Computed values

monoclinic In5AsSb4 [Cm, #8], (010) surface plane, 6.8 Å film by hybrid DFT (HSE06) → ionization potential 5.00 eV
tetragonal MnAl [I4_1/amd, #141], (101) surface plane, 13.2 Å film by AM05 → work function 3.46 eV